Computed values

bare W(110), F atom (in F5W; bonded to W) of the adsorbed product of the step WF6 → WF5* + F*, coverage 0.88 per nm² / RPBE ΔSCF on r2SCAN+rVV10 geometries (remark: its lab check passed, but had no case like this; the product may have lower forms) / F 1s core-electron binding energy (CEBE) from EF on a scale anchored to one measured line 683.15 eV
hexagonal La3TiBi5 [P6_3/mcm, hexagonal], at the r2SCAN equilibrium geometry / r2SCAN + SOC (remark: without dispersion, so weakly bound layers or chains may lie too far apart) / (ρ₀λ)_a, constant mean free path 82.7 ×10⁻¹⁶ Ω m² / (ρ₀λ)_c, constant mean free path 20.8 ×10⁻¹⁶ Ω m² / ρλ product (constant mean free path, from the direction-averaged conductivity) 41.5 ×10⁻¹⁶ Ω m²
bare TiN(100), reaction [C5H7O2]* + Mo(PhEt)2 → [C5H7O2]Mo(PhEt)* + PhEt (Mo(PhEt)2 = bis(ethylbenzene)molybdenum) at a full inhibitor layer of acetylacetone (enol) (bound by Hacac → C5H7O2* + ½ H2; 3.4 per nm²), less one molecule per cell,, 1.78 nm² cell / r2SCAN+rVV10 (remark: not checked against measurements) / ΔE, separated reactants → adsorbed products 0.21 eV / E(separated products) − E(separated reactants) 0.65 eV
β-silicon nitride, Rh_{i} defect, lowest-energy configuration for each charge state / DD-r2SCAN (remark: the supercell may bias an open shell's anisotropy; not checked against measurements) / biaxial strain coefficient of the formation energy, (001) plane, tensile strain positive, charge state q = 0 -66 meV/% / minimum ∂E_form/∂ε over orientations, uniaxial tension along [100] with lateral relaxation, charge state 0 -55 meV/% / strain derivative of the defect formation energy for uniaxial stress along [100] (tensile strain positive), charge state 0, maximum over defect orientations 21 meV/%
gas-phase reaction LaCp3 + HF → LaCp2F + CpH / r2SCAN-D4//PBE0-D3(BJ) (remark: not checked against measurements) / ΔH_298K for the reaction -17.1 kJ mol⁻¹
substitutional copper on an titanium site in a-Ru50Ti50, mean of the per-site values / RPBE on r2SCAN geometries (remark: the same calculation in r2SCAN missed its lab check; a learned potential made the glass; only 1 site gave a value; sites were chosen for an easy hop of the host's atom) / Ea(vacancy hop) − Ea(Ti self-hop), from barrier difference minus vacancy binding -0.15 eV
the gas-phase ion-pair formation e⁻ + SF2Br → SF2⁺ + Br⁻ + e⁻ / r2SCAN-D4//ωB97X-D3(BJ) (remark: not checked against measurements) / thermochemical onset at 0 K 7.51 eV
NiCl2(10-14) facet, reaction Ni* + Cl* + HI(g) → NiI* + HCl(g) at a top Ni atom (originally bonded to 5 Cl), simulation cell with a 1.44 nm² cross-section parallel to the surface / rev-vdW-DF2//r2SCAN+rVV10 (remark: not checked against measurements) / ΔE of ligand uptake -0.26 eV
amorphous InGaZnO_x (In/Ga/Zn molar ratio 1/1/2), In atom (with a share of the trapped electrons; neighbours O at 2.14, 2.17, 2.34 and 2.45 Å; nearest metal Zn at 2.62 Å; 1.8 Å from the defect) at an O vacancy (charge 0; the missing O was bonded to 2 In and 2 Zn; nearest metals Zn at 1.7 Å, In at 1.8 Å, In at 2.5 Å, Zn at 2.6 Å and Zn at 3.5 Å) / r²SCAN (remark: not checked against measurements; a learned potential made the glass; with the core hole its sign may differ) / initial-state In 1s core-level binding energy shift relative to the In average in the defect-free film 0.23 eV / initial-state chemical shift of the In 1s XPS binding energy from the same atom's defect-free value -0.04 eV
amorphous In-Ga-Zn oxide (In:Ga:Zn = 1:2:1), Ga atom (neighbours O at 1.80, 1.83, 1.87 and 1.96 Å; nearest metal Ga at 2.96 Å; 2.59 Å from the defect) at interstitial H (charge 0; as H on metal; nearest metals Zn at 1.6 Å, Ga at 2.6 Å, Zn at 3.2 Å, Ga at 3.4 Å and In at 3.4 Å) / HSE06 on r2SCAN geometries (remark: a learned potential made the glass; the structure isn't a minimum in HSE06; this form is never the stable one in HSE06) / s contribution to the local spin moment in the PAW sphere -0.001 electrons / p-electron spin moment of the atom within its PAW sphere -0.002 electrons / l = 2 spin population in the atom's PAW augmentation sphere 0.000 electrons
HfO2 + 12.5 at.% Gd (cation basis), orthorhombic Pbca, antipolar, with 3.12% of O sites empty to balance the dopant charge, stress-free, Hf28Gd4O62 SQS supercell, one configuration / r2SCAN+rVV10 (remark: not checked against measurements) / shortest pseudocubic lattice parameter 5.050 angstrom / bpc (apc ≤ bpc ≤ cpc) 5.118 angstrom / max(apc, bpc, cpc) 5.254 angstrom
cubic LiMg2Ga [Fm-3m, cubic], at the r2SCAN equilibrium geometry / GGA-PBEsol / ρλ at constant λ 19.1 ×10⁻¹⁶ Ω m²
hydroxylated α-cristobalite SiO2(101) (single silanols, 4.9 OH/nm²), O atom (in a molecule with no bond to the surface; bonded to H and C; donating an H bond to O) of intact adsorbed HCOOH, coverage = 0.61/nm2 / PBEsol ΔSCF on r2SCAN+rVV10 geometries (remark: its lab check passed, but had no case like this) / BE(O 1s) relative to E_vac of the surface prior to adsorption (single-line experimental calibration) 539.90 eV / O 1s core-level shift with respect to the substrate line 1.96 eV
gaseous Se(NH2)(OiPr)⁻, doublet, anion of: amido(isopropoxo)selenium / ωB97X-D3(BJ) / Hirshfeld partial charge on selenium -0.19 e / Hirshfeld partial charge on the amido ligand -0.25 e / total Hirshfeld charge of the OCH(CH₃)₂ fragment -0.56 e / Hirshfeld spin on Se 0.59 / Hirshfeld spin on NH2 0.20 / Hirshfeld spin population on the isopropoxide ligand 0.20
amorphous InGaZnO_x (In/Ga/Zn molar ratio 10/1/1), In atom (bonded to 5 O; 3.97 Å from the defect) at an O vacancy (charge +2; the missing O was bonded to 2 In, 1 Ga and 1 Zn; nearest metals Zn at 1.9 Å, In at 2.3 Å, In at 2.5 Å, Ga at 2.5 Å and Ga at 3.6 Å) / HSE06 on r2SCAN geometries (remark: such values missed their lab check, which had only other elements; a learned potential made the glass) / nuclear quadrupole interaction constant C_Q(¹¹⁵In) 284 MHz
gaseous Mo(CO)(N2), name: carbonyl(dinitrogen)molybdenum / binary-encounter-Bethe (BEB) theory on Hartree-Fock orbitals with an ωB97M-V threshold (remark: not checked against measurements; Hartree-Fock's electronic state may differ from DFT's; a ground state's spin is unsure) / electron-impact total ionization cross section (TICS) at 8 eV 0.262 Å² / electron-impact total ionization cross section (TICS) at 10 eV 0.834 Å² / electron-impact total ionization cross section (TICS) at 12 eV 1.68 Å² / electron-impact total ionization cross section (TICS) at 15 eV 2.82 Å² / electron-impact total ionization cross section (TICS) at 20 eV 4.75 Å² / electron-impact total ionization cross section (TICS) at 30 eV 7.81 Å²
product complex of the gas-phase protolysis Rh(Me-amd)(CO)2 + HI → RhI(CO)2 + HMe-amd, singlet; HMe-amd: N,N'-dimethylacetamidine, Me-amd: N,N'-dimethylacetamidinate / r2SCAN-D4//ωB97X-D3(BJ) (remark: not checked against measurements) / enthalpy relative to the separated reactants at 298 K -160.1 kJ mol⁻¹
HCOOH(ads) on Rh(111) / rev-vdW-DF2 (remark: this method missed its lab check; some starts fell apart, so it may be short-lived) / binding energy to the surface (negative if bound) -0.74 eV / E_form (ref. H2O(g), CH4(g), H2(g)) 1.23 eV
gas-phase reaction Hf(CH3O)3Cp + Si(OH)2(OSiH3)2 → Hf(OSi(OH)(OSiH3)2)(CH3O)3 + CpH, second reactant: a molecular model of a geminal silanol; surface modeled: silica / transition-state theory with Eckart tunneling on PW6B95-D3(BJ)//ωB97X-D3(BJ) (remark: not checked against measurements) / log10 of the bimolecular rate constant in cm³/(molecule·s) at 100 °C (high-pressure limit) -21.3 / log10 of the bimolecular rate constant in cm³/(molecule·s) at 200 °C (high-pressure limit) -20.7 / log10 of the bimolecular rate constant in cm³/(molecule·s) at 300 °C (high-pressure limit) -20.3 / log10 of the bimolecular rate constant in cm³/(molecule·s) at 400 °C (high-pressure limit) -20.0
gaseous InBr2I, name: dibromoiodoindium / B2GP-PLYP-D3(BJ)//ωB97X-D3(BJ) (remark: not checked against measurements; probably a little low, as the bonds to iodine come out too short) / electron affinity (vertical) 1.25 eV / VDE (anion) 3.22 eV
Gd-doped wurtzite AlN with Gd on 8.33% of cation sites, (0001) film under -2% biaxial strain, one quasirandom Al44Gd4N48 supercell, lowest of the unconstrained polarization-reversal paths found, 48 f.u. reversed / HSE06 on r2SCAN+rVV10 geometries (remark: not checked against measurements) / activation barrier for ferroelectric switching 68.1 meV per formula unit
hexagonal titanium [P6_3/mmc, hexagonal], coherent (10-12) twin boundary / PBEsol on r2SCAN geometries (remark: not checked against measurements) / planar fault energy 337 mJ/m²
Cl diffusion along the coincidence interface of Mo(110) with Ti-terminated TiN(111), commensurate 14:13 interface supercell, rotated 0.8°, TiN strained 0.2%/-2.7% / GGA-PBEsol (remark: the same calculation in r2SCAN missed its lab check; an idealized interface) / excess energy of Cl on a substitutional site over the most favorable Cl configuration there 0.00 eV / E(Cl interstitial or interstitialcy) − E(most stable Cl state there) 0.33 eV
hexagonal lanthanum(III) oxide [P-3m1, trigonal], Zr_{La} defect, μ_tot(q = 0) = 1 μB, μ_tot(q = -1) = 0 μB / r²SCAN (remark: such energies were too low in their lab check) / vertical photoionization energy for electron emission from charge state -1 0.90 eV
amorphous InGaZnO4, O atom (bonded to 4 In; 3.55 Å from the defect) at an O vacancy (charge 0; the missing O was bonded to 2 In and 2 Zn; nearest metals In at 1.7 Å, Zn at 1.8 Å, In at 2.4 Å, Ga at 3.0 Å and Zn at 3.5 Å) / r²SCAN (remark: not checked against measurements; a learned potential made the glass; includes a lasting rearrangement of the glass; with the core hole its sign may differ) / initial-state O 1s core-level binding energy shift relative to the O average in the defect-free film -0.71 eV / initial-state chemical shift of the O 1s XPS binding energy from the same atom's defect-free value -0.35 eV
O-covered Mo(110) (0.50 ML, threefold sites, 2×1), N atom (bonded to 2 H and C, and to Mo of the surface) of intact adsorbed BuNH2, coverage = 0.89/nm2 / r2SCAN on r2SCAN+rVV10 geometries / Bader charge on N in the ground state -1.20 e / net Bader charge of the core-ionized nitrogen atom, core-hole charge included -1.28 e / gain in QTAIM electron population of the adsorbate due to the core hole (exaggerates the charge transfer) 0.35
transition state of the gas-phase abstraction Pt(MeCp)(CH3)3 + H → Pt(MeCp)(CH2)(CH3)2 + H2, doublet PES / ωB97X-D3(BJ) / C-H distance (breaking bond) 1.36 angstrom / MBO of the breaking C–H bond 0.49 / incipient H–H bond length 0.95 angstrom / Mayer bond index of the incipient H–H bond 0.46
ZrTi2O [Cmmm], r2SCAN structure, axes c < a < b / LAK + Boltzmann transport with a constant mean free path (remark: the same calculation in r2SCAN missed its lab check; the mean Hall coefficient's sign depends on the scattering that is assumed) / ordinary low-field Hall coefficient RH for B ∥ a at 295 K (negative for electrons) -1.17 ×10⁻¹⁰ m³/C / weak-field ordinary Hall coefficient at 295 K with the magnetic field along the b axis 0.891 ×10⁻¹⁰ m³/C / low-field ordinary RH (295 K, H ∥ c) -2.69 ×10⁻¹⁰ m³/C / direction-averaged ordinary low-field Hall coefficient RH at 295 K (negative for electrons) -0.991 ×10⁻¹⁰ m³/C
gaseous SiMe2(iBu)⁺, singlet, cation of: isobutyldimethylsilicon / ωB97X-D3(BJ) / length of the shortest bond between central Si and ligand C 1.828 angstrom / center-to-ligand d_max(Si–C) 1.836 angstrom / C-Si-C bond angle (min.) 119 degrees / largest C–Si–C bond angle 122 degrees
bare RuAl(110), surface Al atom (bonded to 6 Ru and 3 Al, and to Sn of the adsorbate; 0.1 Å below the adsorbate-free surface's top heavy atom; one of 2 alike) beside intact adsorbed Sn(NMe2)4, coverage 1.00 per nm² / r2SCAN ΔSCF on r2SCAN+rVV10 geometries (remark: its lab check passed, but had no case like this; partly dissociated, with a bond stretched by over 18%; at best metastable, as a reacted form is lower) / Al 2p3/2 core-level shift with respect to the substrate line 0.10 eV / initial-state Al 2p3/2 chemical shift referenced to the substrate signal 0.29 eV / final-state contribution to the Al 2p3/2 core-level shift relative to the substrate peak -0.19 eV
C_N defect in a freestanding h-BN monolayer / r2SCAN+rVV10 (remark: a lower bound, as the guest's own compounds aren't counted; not checked against measurements) / charge-neutral formation energy, B-rich limit, C from graphite 1.79 eV / charge-neutral formation energy, N-rich limit, C from graphite 4.47 eV
amorphous In-Ga-Zn oxide (In:Ga:Zn = 3:1:2), Zn atom (bonded to 4 O at 1.98 to 2.14 Å), defect-free, quenched sample 3 / r2SCAN with semicore states (remark: such values missed their lab check; a learned potential made the glass) / ⁶⁷Zn quadrupole coupling constant (C_Q) 33.3 MHz